Bi3Sb5 [R3m] was studied in PET-OMat-S+D3(BJ) (machine-learned potential) (remark: without LO-TO splitting), where its maximum zone-center phonon frequency (no LO-TO splitting) equals 144 cm-1.
Within GGA-PBE, C3Si [P6_3mc] (remark: without LO-TO splitting) is found to have a maximum zone-center phonon frequency (no LO-TO splitting) of 1121 cm-1.